Simulation summary

KNaNbCl6 (P-31c) was studied in r2SCAN+rVV10, where its other spins edge below the valence band top equals 2.56 eV and its other spins edge above the conduction band bottom equals 0.45 eV.

monoclinic Fe2Rh6Pt (#12) was studied in DFT (r2SCAN), where its states at Fermi level with spin-orbit coupling equals 0.92 per eV per atom and its cohesive energy with spin-orbit coupling equals 5.20 eV/atom.

orthorhombic Cs2MnSnTe4 (#70) was studied in r2SCAN+rVV10, where its electron effective mass equals 0.34 electron masses.

orthorhombic Lu2TiO5 (#62) was studied in hybrid DFT (HSE06), where its computed band gap equals 4.85 eV.